[PBEsol] orthorhombic MgSiN2, +1.2% biaxial strain in the (010) plane: volume = 11 Å³ per atom
[PET-OMat-S (machine-learned potential)] KMgBi (space group P4/nmm): lowest optical phonon at the zone centre (negative if imaginary) = 50.77 cm⁻¹
[PBE] Ge2SnTiO6 (space group Amm2): hole mass (harmonic mean over directions) = 0.893 m_e
[HSE06@PBE] α-AlF3, +2% biaxial strain in the (0001) plane: calculated smallest direct gap = 9.992 eV [measured: unstrained AlF3 (R-3c): band gap 11.0 eV (approximate value)]